Calculated properties

With r2SCAN+rVV10, we obtain for a short-circuited Mo(110)/Hf0.5Zr0.5O2(001)/Mo(110) capacitor with a polar Pca2_1 film (single-domain ordered alloy 8 cation planes thick, atomically sharp interfaces, body-centered cubic molybdenum strained to the film, polarization measured from cubic fluorite, top contact with 1/2 additional fluorine atoms per outermost cation) (remark: not checked against measurements; such voltages were far off in lab checks, mostly with the wrong sign) a V_built-in (top-electrode minus bottom-electrode electron barrier, zero electric displacement) of -0.01 V.